First-principles data

Y₃C₂(11-20) (R-3m), 9.0 Å thin film / DFT-r2SCAN / mean nearest-neighbour distance 2.325 Å / film thickness (nucleus to nucleus) 7.192 Å / shortest interatomic contact 2.236 Å
CsClF₆(11-20) (R-3), 15.8 Å thin film / r²SCAN+SOC / ionization potential 8.11 eV
AgScP₂O₇ (C2), neutral interstitial Cu atom, 33-atom cell, μ_i = μ_i(pure element) / TM (remark: doubtful: it includes the strain energy of another functional's geometry) / E_form 3.81 eV
VPO₄F (P-1), neutral P vacancy defect, 28-atom host supercell / DFT-r2SCAN / total magnetization of the cell 1 μB / maximum local spin moment 0.414 μB